DFT results

Hg2CuBS4 (I-4, tetragonal), +0.75% uniaxial strain along [100] by PET-OMat-S (machine-learned potential) → ΔE vs. the undeformed cell 0.186 meV per atom, uniaxial stress σ (positive in tension) 0.376 GPa
D022 NbPd3 (I4/mmm), -1% biaxial strain in the (110) plane by r²SCAN+SOC → D(E) averaged from about 0.2 eV below to about 0.2 eV above E_F 0.447 states/eV per atom, mean Fermi velocity ⟨v_F⟩ 4.757 10⁵ m/s, ΔE vs. the undeformed cell 3.680 meV per atom, mean biaxial stress (tension positive) -3.928 GPa